1. orthorhombic InLa5Y2 in Fmm2, no. 42: r²SCAN Im ε_inter at ħω = 3 eV 9.7, Im ε_inter at ħω = 5 eV 4.4
2. WMoRh in I4mm: r²SCAN Im ε_inter at ħω = 3 eV 26, Im ε_inter at ħω = 5 eV 13
3. tetragonal InIr2Ti2 in P4/mbm, no. 127: r²SCAN Im ε_inter at ħω = 3 eV 20, Im ε_inter at ħω = 5 eV 13
4. tetragonal Ga4GeRh5 in P4/mmm, no. 123: r²SCAN Im ε_inter at ħω = 3 eV 13, Im ε_inter at ħω = 5 eV 5.0